DFT results

[PBEsol+DMFT at 600 K with a fixed double counting, paramagnetic] Hf₂Co₇ (Fmmm): DMFT-calculated electronic gap of the paramagnet = 0.0 eV, m*/m_band (DMFT) = 1.82, DMFT Sommerfeld coefficient per mole of formula units = 95.2 mJ/(mol K²), max. local √⟨m_z²⟩ (DMFT) = 1.53 Bohr magnetons, maximum single-axis long-lived local moment of the paramagnetic phase from DMFT = 0.60 Bohr magnetons
[hybrid DFT (HSE06)] Mg₃BiSb (P3m1): calculated energy band gap = 0.4 eV